DFT results

| compound | system | method | remark | result |
|---|---|---|---|---|
| [AuCl(H$_{2}$O)] in aqueous solution | linear, singlet | ωB97M-V/SMD//B3LYP-D4 with no outer waters | - | HOMO energy -9.771 eV; LUMO energy (may be a diffuse state) 0.602 eV; continuum solvation energy -81.8 kJ/mol; dipole moment 10.57 D |
| [Ce(O$_{2}$)(H$_{2}$O)$_{6}$]2+ cation in aqueous media | distorted dodecahedral, singlet, ligand bound by 2 O; ligand, in any protonation state: peroxide | ωB97M-V/SMD//B3LYP-D4 with no outer waters | a structure keeps a stray imaginary mode | HOMO energy -9.420 eV; LUMO energy (may be a diffuse state) -1.299 eV; continuum solvation energy -1060.3 kJ/mol; dipole moment (about the center of mass) 20.70 D |
| aqueous [Ti(H2PO2)(OH)3(H2O)2] | distorted octahedral, singlet, ligand bound by 1 O; ligand, in any protonation state: hypophosphite | ωB97M-V/SMD//B3LYP-D4 with no outer waters | - | HOMO energy -10.581 eV; LUMO energy (may be a diffuse state) 0.466 eV; continuum solvation energy -120.5 kJ/mol; dipole moment 4.73 D |
| [Fe(C$_{2}$H$_{3}$N$_{3}$)(OH)(H$_{2}$O)$_{4}$]2+ cation in aqueous media | octahedral, sextet, ligand bound by 1 ring N, protonated at ring N; ligand, in any protonation state: 1,2,4-triazole | ωB97M-V/SMD//B3LYP-D4 with no outer waters | - | HOMO energy -10.773 eV; LUMO energy (may be a diffuse state) -1.475 eV; continuum solvation energy -914.0 kJ/mol; dipole moment (about the center of mass) 15.30 D |
| [TiO(HPO$_{4}$)(H$_{2}$O)$_{4}$] in aqueous solution | distorted octahedral, singlet, ligand bound by 1 phosphoryl O, protonated at phosphoryl O; ligand, in any protonation state: phosphate | ωB97M-V/SMD//B3LYP-D4 with no outer waters | - | HOMO energy -10.269 eV; LUMO energy (may be a diffuse state) 0.447 eV; continuum solvation energy -329.8 kJ/mol; dipole moment 26.60 D |
| [Al(C$_{5}$H$_{9}$NO$_{2}$)(OH)(H$_{2}$O)$_{4}$]2+ cation in aqueous media | octahedral, singlet, ligand bound by 1 carboxyl O, protonated at amine N; ligand, in any protonation state: L-prolinate | ωB97M-V/SMD//B3LYP-D4 with no outer waters | - | HOMO energy -10.788 eV; LUMO energy (may be a diffuse state) 0.382 eV; continuum solvation energy -862.7 kJ/mol; dipole moment (about the center of mass) 11.56 D |
| aqueous-phase [Ce(OH)(H$_{2}$O)$_{7}$]3+ | dodecahedral, singlet | ωB97M-V/SMD//B3LYP-D4 with no outer waters | - | HOMO energy -12.129 eV; LUMO energy (may be a diffuse state) -2.389 eV; continuum solvation energy -1898.4 kJ/mol; dipole moment (about the center of mass) 11.08 D |
| [Co(C$_{2}$H$_{4}$NO$_{2}$)(OH)(H$_{2}$O)$_{3}$] in aqueous solution | octahedral, quartet, ligand bound by 1 amine N and 1 carboxyl O; ligand, in any protonation state: glycinate | ωB97M-V/SMD//B3LYP-D4 with no outer waters | - | HOMO energy -8.900 eV; LUMO energy (may be a diffuse state) 0.639 eV; continuum solvation energy -202.1 kJ/mol; dipole moment 5.56 D |
| [Hg(C$_{2}$H$_{7}$NO)(H$_{2}$O)$_{3}$]2+ cation in aqueous media | roughly trigonal bipyramidal, singlet, ligand bound by 1 alcohol OH and 1 amine N, protonated at coordinated alcohol O; ligand, in any protonation state: ethanolamine | ωB97M-V/SMD//B3LYP-D4 with no outer waters | - | HOMO energy -10.865 eV; LUMO energy (may be a diffuse state) -0.336 eV; continuum solvation energy -889.9 kJ/mol; dipole moment (about the center of mass) 4.73 D |
| aqueous [RuO$_{2}$(OH)(H$_{2}$O)$_{2}$]⁺ ion | trigonal bipyramidal, singlet | ωB97M-V/SMD//B3LYP-D4 with no outer waters | a closed shell was kept, though an open one is lower | HOMO energy -10.884 eV; LUMO energy (may be a diffuse state) -2.538 eV; continuum solvation energy -363.6 kJ/mol; dipole moment (about the center of mass) 3.44 D |
| [Ga(H$_{2}$PO$_{2}$)(H$_{2}$O)$_{5}$]2+ cation in aqueous media | octahedral, singlet, ligand bound by 1 O; ligand, in any protonation state: hypophosphite | ωB97M-V/SMD//B3LYP-D4 with no outer waters | - | HOMO energy -10.870 eV; LUMO energy (may be a diffuse state) 0.235 eV; continuum solvation energy -1011.9 kJ/mol; dipole moment (about the center of mass) 17.07 D |
| aqueous [Ru(C2H4N4)(H2O)5]³⁺ | octahedral, doublet, ligand bound by 1 ring N, protonated at ring N; ligand, in any protonation state: 3-amino-1,2,4-triazole | ωB97M-V/SMD//B3LYP-D4 with no outer waters | - | HOMO energy -9.379 eV; LUMO energy (may be a diffuse state) -1.816 eV; continuum solvation energy -1779.5 kJ/mol; dipole moment (about the center of mass) 8.91 D |
| aqueous species TeO(C$_{2}$H$_{4}$NO$_{2}$)(OH)$_{4}$⁻ | octahedral, singlet, ligand bound by 1 amine N; ligand, in any protonation state: glycinate | ωB97M-V/SMD//B3LYP-D4 with no outer waters | - | HOMO energy -9.999 eV; LUMO energy (may be a diffuse state) -0.192 eV; continuum solvation energy -341.4 kJ/mol; dipole moment (about the center of mass) 12.47 D |
| [Ni(C$_{7}$H$_{4}$O$_{3}$)(H$_{2}$O)$_{4}$] in aqueous solution | octahedral, triplet, ligand bound by 1 carboxyl O and 1 phenolic O; ligand, in any protonation state: salicylate | ωB97M-V/SMD//B3LYP-D4 with no outer waters | - | HOMO energy -7.855 eV; LUMO energy (may be a diffuse state) 0.586 eV; continuum solvation energy -213.8 kJ/mol; dipole moment 16.46 D |
| aqueous [Ti(C3H4O3)(OH)2(H2O)2] | distorted octahedral, singlet, ligand bound by 1 alcohol O and 1 carboxyl O; ligand, in any protonation state: L-lactate | ωB97M-V/SMD//B3LYP-D4 with no outer waters | - | HOMO energy -9.946 eV; LUMO energy (may be a diffuse state) 0.532 eV; continuum solvation energy -183.3 kJ/mol; dipole moment 13.75 D |
| [Zn(C$_{2}$H$_{3}$O$_{2}$)$_{2}$(H$_{2}$O)$_{4}$] in aqueous solution | octahedral, singlet, ligand bound by 2 carboxyl O; ligand, in any protonation state: acetate | ωB97M-V/SMD//B3LYP-D4 with no outer waters | - | HOMO energy -10.196 eV; LUMO energy (may be a diffuse state) 0.564 eV; continuum solvation energy -135.2 kJ/mol; dipole moment 12.65 D |